Computed values

crystal & space group & system & theory & mean atomic volume [A^3/atom] \\
\hline
AlGaInSb$_{3}$ & P3m1 & ε_[1-100] = +2.25%, uniaxial & PW91 & 32.9 \\